Compound; Symmetry; System; Functional; Remark; Result
the reaction Mo(NH2)(PF3)4* → Mo(PF3)4* + NH2* on Mo/N-terminated β-Mo2N(001); -; -; harmonic transition-state theory on rev-vdW-DF2; "this method missed its lab check on barriers; only an estimate, as no saddle converged"; "lg(k_fwd/s⁻¹) at 200 °C 3.4; lg(k_fwd/s⁻¹) at 300 °C 5.2; lg(k_fwd/s⁻¹) at 400 °C 6.5; log10 of the reverse rate coefficient in s⁻¹ per surface site at 300 °C, for unit coverages of the reacting species 3.1"
zinc-blende Si0.5Ge0.5; F-43m; Ga_Si–V_Si, an ordered alloy, charge 0, spin 1/2, about C1 symmetry, nucleus: Si with 4 Ge at 2.39 to 2.42 Å, 6.0 Å from the atom with the most spin; PBEsol on HSE06 geometries; -; spin-up minus spin-down electron count in the atom's Voronoi cell 0.023 electrons
a-InZnO (In:Zn = 5:1); -; "O atom (bonded to 3 In; 3.09 Å from the defect) at interstitial H (charge -1; as H on metal; nearest metals In at 1.9 Å, In at 1.9 Å, In at 2.3 Å, In at 3.0 Å and Zn at 3.6 Å)"; r²SCAN; "such values missed their lab check; a learned potential made the glass; usually not the lowest form at this charge"; "¹⁷O quadrupolar coupling constant C_Q 5.82 MHz; quadrupole asymmetry parameter η 0.34"
bromine at the coincidence-lattice interface of copper (111) with the (0001) face of β-phase Si3N4; -; solute on an Cu site, 0.9 Å from the interface, 0.50 nm²/solute, 9:1 matched surface cells, rotated 0°, Si3N4 strained by -0.3%/-0.3%; r²SCAN; "not checked against measurements; an idealized interface, with no sites tried inside the Si3N4"; energy change on moving the solute from a substitutional site in bulk Cu to the segregation site -0.73 eV
Si3Ge (P-4m2) with a substitutional Sb concentration of 1.9×10²⁰/cm³ (1.56% of Ge lattice sites); -; neutral dopants arranged periodically in an ordered alloy, fixed undoped r2SCAN cell, without spin-orbit interaction; LAK on r2SCAN geometries; "the same calculation in HSE06 missed its lab check; the sampled k-points may miss some valleys"; "Fermi energy measured from the top of the valence band 1.107 eV; conduction-electron optical mass m_opt 0.444 m_e; unscreened plasma frequency 0.765 eV"
Al-doped InP (F-43m, 6.1×10²⁰ cm⁻³, 3.12% of In sites substituted); -; periodic doping, neutral charge state, lattice vectors held at pristine r2SCAN+rVV10 values, SOC off; TASK on r2SCAN geometries; the same calculation in HSE06 missed its lab check; calculated E_g(doped) − E_g(undoped), taken between host-like band edges 0.039 eV
Ge-H oxidation in Ge(GeH3)(SiH3)2-H (SiGe model cluster) by CH3COOOH(aq); -; 3 additional explicit water molecules, 1 M etchant, single-step oxidation; ωB97M-V/SMD//B3LYP-D4; "this method missed its lab check; B3LYP-D4 and ωB97M-V disagree, so the saddle may be misplaced; probably too high, as this functional overestimates saddles with a long O-O bond; ωB97M-V's barriers for Ge and SiGe are far above those from measured etch rates"; "free energy of activation ΔG_act (25 °C, max. rise from reactants or any prior minimum) 119.6 kJ/mol; log10 of the reaction rate per bond in 1/s from the Eyring equation at 25 °C with 1 M etchant -8.2; Eyring log(k_2/M⁻¹ s⁻¹) per bond at 25 °C and infinite dilution -8.2"
α-Al2O3; R-3c; Mo on Al's site, charge -1, spin 1, about C3 symmetry, nucleus: Mo with 6 O at 2.10 to 2.12 Å, part of the defect and with the most spin; DD-PBE0 on HSE06 geometries; not checked against measurements; C_Q(⁹⁵Mo) 6.49 MHz
amorphous In-Ga-Zn-O (In:Ga:Zn = 1:4:1); -; O atom (bonded to 3 Ga at 1.85 to 1.96 Å), defect-free quenched configuration #4; r²SCAN; "such values missed their lab check; a learned potential made the glass"; "¹⁷O quadrupolar coupling constant C_Q 5.30 MHz; quadrupole asymmetry parameter η 0.22"
the aqueous cleavage of the Si-O bond of Si(OSiH3)2(O⁻)-OSiH3 (a cluster model of SiO2 in an alkali) by OH⁻; -; 3 further explicit waters, etchant at 1 mol/L, associative path; B3LYP-D4/C-PCM; "this method missed its lab check; continuum solvation is poor at so high a charge"; G(top) − G(bottom) at 25 °C for the two points that set the ωB97M-V barrier 85.6 kJ/mol
gaseous [CuBr]2; -; name: copper monobromide dimer; binary-encounter-Bethe (BEB) theory on G0W0 levels//ωB97X-D3(BJ); not checked against measurements; "total electron-impact ionization cross section Q_ion(70 eV) 13.6 Å²; total electron-impact ionization cross section Q_ion(100 eV) 14.2 Å²; total electron-impact ionization cross section Q_ion(200 eV) 13.0 Å²; total electron-impact ionization cross section Q_ion(500 eV) 8.93 Å²; total electron-impact ionization cross section Q_ion(1000 eV) 5.84 Å²"
a-GaZnO (Ga:Zn = 1:2); -; O atom (bonded to 1 Ga and 3 Zn at 1.82 to 2.11 Å), defect-free quenched configuration #3; HSE06 on r2SCAN geometries; "such values missed their lab check; a learned potential made the glass"; ¹⁷O quadrupolar coupling constant C_Q -2.29 MHz
supported Bi_5 cluster on bare β-phase Si3N4(0001); -; energetically preferred flat adsorption geometry; r2SCAN+rVV10; the surface is metastable, as it has a lower form; "shortest Bi-Bi bond length in the cluster 3.18 Å; shortest bond length to surface N 2.21 Å; total Bader charge of the cluster 2.20 e; total Hirshfeld spin moment of the cluster 0.8 Bohr magnetons; energy to detach the cluster from the support with its shape held frozen (positive if bound) 13.01 eV"
Si-H cleavage step SiF3-H + HF + H3O⁺ in water; -; reactants plus 3 explicit H2O, preformed etchant complex conc. 1 M, associative mechanism; ωB97M-V/C-PCM//B3LYP-D4; "this method missed its lab check; the change with temperature is unreliable"; base-10 logarithm of the per-bond Eyring rate in s⁻¹ at 80 °C and a pre-associated etchant concentration of 1 mol L⁻¹ -2.5
a-HfO2/a-In3GaZn2O8 stack; -; "In atom (bonded to 5 O at 2.11 to 2.28 Å and 1 N at 2.36 Å; bonded to the added N; 2.7 Å into the amorphous In3GaZn2O8 from the interface) at N on O's site with added H (charge 0; 2.4 Å into the amorphous In3GaZn2O8 from the interface) in a stack"; HSE06 ΔSCF; "atoms' shifts narrowly missed their lab check; one small model of the interface"; In 3d core-level shift relative to the same atom in the defect-free structure 0.29 eV
interstitial hydrogen in amorphous indium silicon zinc oxide (In:Si:Zn = 3:1:2); -; average of all samples; r2SCAN + transition-state theory; "a learned potential made the glass; the activation energy is too high, to judge by measurements on In-Ga-Zn oxides"; "log10 of the defect diffusivity in cm²/s, charge +1, 100 °C -17.4; log10 of the defect diffusivity in cm²/s, charge +1, 200 °C -14.1; log10 of the defect diffusivity in cm²/s, charge +1, 300 °C -11.9; log10 of the defect diffusivity in cm²/s, charge +1, 400 °C -10.4"
gaseous RuBr4; -; name: ruthenium tetrabromide; binary-encounter-Bethe (BEB) theory on G0W0 levels//ωB97X-D3(BJ); not checked against measurements; "peak total electron-impact ionisation cross-section 22.6 Å²; electron energy E_max at peak ionization cross section 64 eV"
monoclinic hafnium oxide; P21/c; point defect W_i, spin magnetic moments of 0 and 1 μB in charge states 0 and -1, respectively; HISS; "the spin is unsure; a lower electronic state was found; the host also self-traps holes; such values missed their lab check"; emission bandwidth at 0 K for hole capture by a center of charge -1 0.39 eV
Cu2O; Pn-3m; vacancy of O next to interstitial H, charge +1, atom: Cu with 1 H at 1.62 Å and 1 O at 1.90 Å, 1.6 Å from the defect; r²SCAN; the H fills the vacancy; "Cu Bader charge q (ground state) 0.42 e; shift in the QTAIM atomic charge of Cu from its value in the defect-free crystal -0.13 e"
one Cr adatom at the triangular-microfaceted B step of the Pd(111) surface; -; -; transition-state theory on r2SCAN+rVV10 with PBEsol's prefactor; "this method missed its lab check on barriers; the adatom is metastable, as it's lower once it enters or rearranges the surface; the slab's magnetism may be an artefact"; "rate constant k(25 °C) per path for hops along the step's lower edge 130000 s⁻¹; rate constant k(100 °C) per path for hops along the step's lower edge 3.8e+06 s⁻¹; rate constant k(250 °C) per path for hops along the step's lower edge 1.8e+08 s⁻¹; rate constant k(400 °C) per path for hops along the step's lower edge 1.5e+09 s⁻¹"
gaseous dmap; -; name: 1-dimethylamino-2-propoxyl radical; binary-encounter-Bethe (BEB) theory on G0W0 levels//ωB97X-D3(BJ); not checked against measurements; "total electron-impact ionization cross section Q_ion(10 eV) 0.234 Å²; total electron-impact ionization cross section Q_ion(12 eV) 0.738 Å²; total electron-impact ionization cross section Q_ion(15 eV) 2.15 Å²; total electron-impact ionization cross section Q_ion(20 eV) 6.03 Å²; total electron-impact ionization cross section Q_ion(30 eV) 12.0 Å²; total electron-impact ionization cross section Q_ion(50 eV) 17.2 Å²"
Zr on Nb's site in amorphous Ni60Nb40; -; mean over sites; r²SCAN; "not checked against measurements; a learned potential made the glass; only 2 sites gave a value"; substitutional defect formation energy (bulk Zr and bulk Nb reservoirs) -0.38 eV
Si(100)(2×1) with 0.5 ML OH and 0.5 ML H paired on each dimer, with OH confined to one side of the row; -; "surface Si atom (bonded to H and 2 Si, and to C of the adsorbate; 1.4 Å below the adsorbate-free surface's top heavy atom) beside reacted HCHO (inserted into a surface Si-Si bond), adsorbed at a surface density of 0.85 × 10¹⁴ per cm²"; r2SCAN on r2SCAN+rVV10 geometries; "the surface is metastable, as it has a lower form; other products may be lower"; "ground-state q_Bader(Si) 1.26 e; final-state Bader charge of Si, including the core-hole charge -0.02 e"
amorphous In-Ga-Zn-O (In:Ga:Zn = 3:2:1); -; In atom (bonded to 6 O at 2.07 to 2.33 Å), defect-free quenched configuration #6; r²SCAN; "such values missed their lab check, which had only other elements; a learned potential made the glass"; "¹¹⁵In quadrupolar coupling constant C_Q 176 MHz; quadrupole asymmetry parameter η 0.56"